First-principles data

ωB97X-D3(BJ) predicts that gaseous IrCl (name: iridium monochloride) has a stockholder (Hirshfeld) charge on Ir of 0.17 e, a stockholder (Hirshfeld) charge on Cl of -0.17 e, a Hirshfeld spin population on the Ir atom of 1.88 and a Hirshfeld spin population on the Cl atom of 0.12.
ωB97X-D3(BJ) predicts that gaseous Ir(NMe2)⁺ (doublet, cation of: (dimethylamido)iridium) (remark: a ground state's spin is unsure) has a stockholder (Hirshfeld) charge on Ir of 0.51 e, a net Hirshfeld charge on the dimethylamide ligand of 0.49 e, a Hirshfeld spin population on the Ir atom of 1.04 and an integrated spin density on the dimethylamido moiety (Hirshfeld partitioning) of -0.05.
ωB97X-D3(BJ) predicts that gaseous IrCp(py)⁻ (doublet, rearranged, anion of: (cyclopentadienyl)(pyridine)iridium) (remark: the ion is at best metastable) has a stockholder (Hirshfeld) charge on Ir of 0.08 e and a Hirshfeld spin population on the Ir atom of 0.25.
ωB97X-D3(BJ) gives gaseous Ir(acac)⁻ (quartet, anion of: (acetylacetonato)iridium) (remark: a ground state's spin is unsure) a stockholder (Hirshfeld) charge on Ir of -0.46 e, a Hirshfeld charge on the acac ligand of -0.54 e, a Hirshfeld spin population on the Ir atom of 2.81 and a Hirshfeld spin population on the acetylacetonato ligand of 0.19.